{"formula": "KNi2S2", "sg": "P-3m1", "case": "(0001) surface, slab: large", "xc": "the study of adsorption in BEEF-vdW (on RPBE's structures)", "BEEF-vdW ensemble uncertainty in the Cl adsorption energy [eV]": 0.15}